DFT (LDA) gives the (100) surface of tetragonal SrAuP in I-4m2, no. 119 (t_film = 8.6 Å) (remark: doubtful: it includes the strain energy of another functional's geometry) a surface energy of 1.0 J/m2.
DFT-PBEsol gives Cl_Se in monoclinic PbCd4S3Se2 in C2/m, no. 12 (1-in-10 replacement) (remark: doubtful: the k-points may have missed a band edge, or a crossing of bands) a computed widest gap near the Fermi level of 0.399 eV and a computed gap between filled and empty levels of 0.000 eV.
r2SCAN+rVV10 predicts that the (100) surface of orthorhombic Ni3Cu2Ga in Cmmm, no. 65 (t_film = 11.0 Å) has a surface energy of 2.3 J/m2.
DFT-HSE06 predicts that a (101) film of Ba4CaZn (about 8 Å thick (on the ordered crystal's own axes)) (remark: doubtful: this k-mesh is coarse for a metal) has a work function of 2.3 eV.
DFT-PBEsol predicts that a slab cut parallel to the (100) plane of Ba2TiSe4 (~7 Å thick, indexed on the ordered crystal's axes, outermost Se replaced by S) (remark: doubtful: the smearing may have much effect on the result) has an ionization potential of 4.1 eV.
DFT-r2SCAN gives the (001) surface of tetragonal Zr8Cu in I4/mmm, no. 139 (t_film = 6.3 Å) a work function of 3.6 eV.
BEEF-vdW gives Pb_Ga (site 1 of 3) in orthorhombic Mg2PdGa8 in Cmmm, no. 65 (1-in-24 replacement) a density of states within about 0.4 eV of the Fermi level of 0.365 states/eV per atom.
r2SCAN+D3(BJ)-ATM predicts that Vac_C^0 (next to 1 Al, 3 Nb and 2 Ti) in triclinic TiAlNb2C4 in P-1, no. 2 (vs. pure elements, 32 atoms/cell) has a formation energy of 0.6 eV.
DFT-PBEsol predicts that Pt_Rh in rhombohedral SrRhZnIn in R3m, no. 160 (1-in-8 replacement) has a substitution energy of -0.8 eV.
DFT-PBEsol gives the (110) surface of tetragonal Y4Ag3Zn in P4/mmm, no. 123 (t_film = 5.0 Å) a surface energy of 1.2 J/m2.
DFT-HSE06 predicts that In substituting for Al in beta-Al2TiO5 in Cmcm (1 in 12) has a lattice constant a of 3.599 Å, a lattice constant b of 9.460 Å, a lattice constant c of 9.776 Å, a mean distance from the doped site to its 6 nearest neighbours of 2.115 Å and a change in volume per atom of 2.972 %.
DFT-PBEsol predicts that monoclinic LaYCu2S2Te2 in Pc, no. 7 has a formation energy of -1.3 eV/atom.
DFT-PBEsol predicts that Sc6IrCo5 in Cmmm has a magnetic moment of 0.0 μB/atom.
DFT-PBEsol predicts that Ni3Si in Pm-3m has a Poisson's ratio (Hill average) of 0.288, a longitudinal speed of sound in a polycrystal of 6.957 km/s, a transverse speed of sound in a polycrystal of 3.796 km/s and an elastic Debye temperature of 578.0 K.
PET-MAD-S 1.6 (machine-learned potential) predicts that Vac_Pb^0 (site 2 of 3) in rhombohedral Pb3SnSSe3 in R3m, no. 160 (vs. pure elements, 32 atoms/cell) has a formation energy of 1.4 eV.
DFT-r2SCAN predicts that the (110) surface of Ta3NbMo2 in P4/mmm (9.1 Å film) has a density of states within about 0.2 eV of the Fermi level of 0.930 states/eV per atom.
DFT-r2SCAN predicts that N substituting for O (next to 1 W) in Ba2WMoO8 in I-4 (1 in 16) has a net spin moment of the cell of 1 μB and a largest spin moment on one atom of 0.615 μB.
r2SCAN+rVV10 gives the (010) surface of monoclinic Sr2Ni2As2N in C2/m, no. 12 (t_film = 4.0 Å) a work function of 2.7 eV.
SOGGA gives the (0001) surface of trigonal Pt3Ag2 in P-3m1, no. 164 (t_film = 11.8 Å) a density of states within about 0.2 eV of the Fermi level of 0.698 states/eV per atom.
SOGGA gives Vac_Ti^0 (6-fold site) in hexagonal Ti3ZnC2 in P63/mmc, no. 194 (supercell of 48 atoms) a density of states within about 0.4 eV of the Fermi level of 0.589 states/eV per atom.
DFT-PBEsol predicts that C_N in tetragonal YZr4N4 in I4/m, no. 87 (1-in-16 replacement) has a density of states within about 0.4 eV of the Fermi level of 0.332 states/eV per atom.
DFT-r2SCAN gives monoclinic Sc3Co2RhPt6 in C2/m, no. 12 a formation energy of -0.9 eV/atom.
r2SCAN+SOC predicts that tetragonal Mg4Ag3In in P4/mmm, no. 123 has a density of states within about 0.4 eV of the Fermi level of 0.254 states/eV per atom.
DFT-r2SCAN predicts that Ca_Sc (site 2 of 4) in rhombohedral Sr3Sc4O9 in R3, no. 146 (1-in-8 replacement) has a lattice constant a of 5.714 Å, a lattice constant c of 23.83 Å, a mean distance from the doped site to its 6 nearest neighbours of 2.326 Å and a change in volume per atom of 2.498 %.